DFT results

formula; symmetry; system; method; remark; volume [Å³/atom]
RhLaAsO; P4/nmm; -; mBEEF; -; 18.1
InSbS4; P2/m; uniaxially strained by -1% along [010]; MACE-MPA-0+D3(BJ) (machine-learned potential); doubtful: it relaxed to a cell whose proportions differ from the given one's by over 8%; 21.7